Calculated properties

Crystal & Case & Functional & Remark & Result \\
\hline
BHOC(CH3)(CHC(CH3)(O)) on the (111) surface of nickel & - & rev-vdW-DF2 & this method missed its lab check & formation energy (against BH3(g), H2O(g), CH4(g) and H2(g)) 2.13 eV \\
Al(CH3)Cp adsorbed on Al-terminated Al3Ti(110) & - & r2SCAN+rVV10//rev-vdW-DF2 & the same calculation in rev-vdW-DF2 missed its lab check & formation energy (against Al(s), CH4(g) and H2(g)) 5.98 eV \\
CH3O adsorbed on the Si-terminated HfSi(210) surface (b < c < a) & - & r2SCAN+rVV10//rev-vdW-DF2 & the same calculation in rev-vdW-DF2 missed its lab check & formation energy (against CH4(g), H2O(g) and H2(g)) -0.28 eV \\
V_O containing one H in a-In2O3 & mean over 8 sites with 3 In around the site, Fermi level at the conduction band minimum, against ½O2 and ½H2 & HSE06 hybrid DFT & a learned potential made the glass; not checked against measurements & formation energy (charge +1) 2.24 eV \\
O at an interstitial site in low-density amorphous InGaZnO4, ρ = 4.75 g cm⁻³ & at a site where it rests at charge 0 as a peroxide ion, with O bonded to Ga at 1.91 Å, Zn at 2.03 Å, and O bonded to Ga at 1.89 Å, Zn at 2.20 Å, Fermi level at the conduction band minimum, against ½O2 & DD-PBE0 & a learned potential made the glass; not checked against measurements, and a related check on crystals missed; one site in one model & formation energy (charge 0) 0.99 eV; formation energy (charge -2) -2.21 eV \\
CCNC adsorbed on Al/Co-terminated CoAl(110) & - & RPBE//rev-vdW-DF2 & the same calculation in rev-vdW-DF2 missed its lab check & formation energy (against CH4(g), NH3(g) and H2(g)) 6.71 eV \\
single F-for-O substitution in an amorphous oxide with cation composition In:Ga:Zn = 2:1:1 & at an O site originally bonded to In at 2.02 Å, In at 2.06 Å, In at 2.12 Å, Fermi level at the conduction band minimum, against ½F2 and ½O2 & HSE06 (relaxed in HSE06) & a learned potential made the glass; not checked against measurements; one site in one model & formation energy (charge +1) -1.43 eV \\
interstitial oxygen in amorphous indium gallium oxide (In:Ga = 1:1) & at a site where it rests at charge 0 as a peroxide ion, with O bonded to Ga at 1.92 Å, Ga at 2.08 Å, In at 2.56 Å, and O bonded to Ga at 2.07 Å, In at 2.12 Å, Fermi level at the conduction band minimum, against ½O2 & r2SCAN meta-GGA & a learned potential made the glass; not checked against measurements, and a related check on crystals missed; a single hole may be bound too weakly; one site in one model & formation energy (charge -1) 0.47 eV \\
Mo(NH)F6* on the Mo/N-terminated β-Mo2N(001) surface & - & r2SCAN+rVV10//rev-vdW-DF2 & the same calculation in rev-vdW-DF2 missed its lab check; may include the slab's own magnetism; some starts fell apart, so it may be short-lived & formation energy (against Mo(s), HF(g), NH3(g) and H2(g)) -6.13 eV \\
self-trapped hole center in the peroxide configuration (q = +2) in amorphous In-Ga-Zn oxide (1:1:2 cation ratio) & on atoms within a few Å of an O site at the top of the valence band, originally bonded to Ga at 1.82 Å, Zn at 1.90 Å, Zn at 2.03 Å, Zn at 2.22 Å, Fermi level at the conduction band minimum, against the perfect film & HSE06 hybrid DFT & a learned potential made the glass; not checked against measurements, and a related check on crystals missed; one site in one model & formation energy (charge +2) 3.59 eV \\
interstitial oxygen in amorphous indium zinc oxide (In:Zn = 1:5) & at a site where it rests at charge 0 as a peroxide ion, with O bonded to Zn at 1.99 Å, In at 2.21 Å, and O bonded to Zn at 2.03 Å, In at 2.20 Å, In at 2.47 Å, Fermi level at the conduction band minimum, against ½O2 & DD-PBE0 & a learned potential made the glass; not checked against measurements, and a related check on crystals missed; one site in one model & formation energy (charge 0) 0.69 eV; formation energy (charge -2) -1.38 eV \\
BC adsorbed on Ni-terminated δ-Ni2Si(100) (axes b < a < c) & - & r2SCAN+rVV10//rev-vdW-DF2 & the same calculation in rev-vdW-DF2 missed its lab check & formation energy (against BH3(g), CH4(g) and H2(g)) 1.52 eV \\
Mo(CH2CHCHCH2)(CH2CHCCH2) adsorbed on the Mo (110) facet & - & r2SCAN+rVV10//rev-vdW-DF2 & the same calculation in rev-vdW-DF2 missed its lab check & formation energy (against Mo(s), CH4(g) and H2(g)) 5.88 eV \\
interstitial fluorine in amorphous gallium zinc oxide (Ga:Zn = 1:5) & at a site where it rests at charge -1 as a fluoride ion, with F bonded to Zn at 2.03 Å, Zn at 2.05 Å, Fermi level at the conduction band minimum, against ½F2 & DD-PBE0 & a learned potential made the glass; not checked against measurements; one site in one model & formation energy (charge -1) -3.72 eV \\
F on O's site in amorphous In-Ga-Zn oxide (In:Ga:Zn = 3:2:1) & at an O site originally bonded to Ga at 1.89 Å, Zn at 1.94 Å, In at 2.18 Å, In at 2.49 Å, Fermi level at the conduction band minimum, against ½F2 and ½O2 & r2SCAN meta-GGA & a learned potential made the glass; not checked against measurements; one site in one model; in a larger cell the conduction band may take its electrons & formation energy (charge -1) 2.27 eV \\
an O vacancy near the interface of HfSiO4 on Si(001) & 0.4 Å into the amorphous HfSiO4 from interface 1, the upper (001) face of Si against HfSiO4, at a site bonded to 1 Hf + 1 Si, Fermi level at the VBM of Si, against O2 molecules & r2SCAN meta-GGA & one site in one model; a lower structure may be missing; not checked against measurements & formation energy (charge +2) 5.61 eV \\